{"compound": "Y3RuZn2", "space_group": "Cmmm", "method": "r2SCAN meta-GGA", "orbital-resolved DOS at E_F for Y 4d (eV⁻¹ per Y atom)": 0.71, "orbital-resolved DOS at E_F for Ru 4d (eV⁻¹ per Ru atom)": 0.42, "orbital-resolved DOS at E_F for Zn 3d (eV⁻¹ per Zn atom)": 0.014}
{"compound": "Ir3Pd", "space_group": "I4/mmm", "method": "r2SCAN meta-GGA", "orbital-resolved DOS at E_F for Ir 5d (eV⁻¹ per Ir atom)": 1.15, "orbital-resolved DOS at E_F for Pd 4d (eV⁻¹ per Pd atom)": 0.92}